Within rev-vdW-DF2, the band of the antisymmetric Si-N stretch of N bonded to two C and Si (mixed with the symmetric N-C stretch of CH3 bonded to N; one mode per cell) at the reacting site after the step O-SiMe3* + SiH(NMe2)3 → O-SiH(NMe2)2* + SiMe3(NMe2) (earlier: SiMe3(NMe2) binds at O-H and loses NMe2 as HNMe2) on Q³ α-cristobalite SiO2(101) surface (4.9 SiOH nm⁻²) (1.6 nm² cell) (remark: not checked against measurements; the product may have lower forms; less sure, as it couples to atoms that were held) is found to have an out-of-plane IR intensity per cell of 0.6 km/mol.